## (CH3)2NNH2* → N(CH3)2* + NH2* on C6H6-precovered Mo(110) (1.7 C6H6/nm²), A = 1.75 nm²
optB88-vdW//rev-vdW-DF2 results
remark: the same calculation in rev-vdW-DF2 missed its lab check on clean surfaces' barriers; the clean surface's cell may differ in width
energy of the transition state less that on the clean surface, both relative to the gas: 0.28 eV